According to r²SCAN, triclinic GaMoO3 [P-1] has a magnetic moment of 0.00 Bohr magnetons per atom.
At the HSE level, tetragonal LaTeCl [P4/nmm] shows a calculated band-gap energy of 1.20 eV.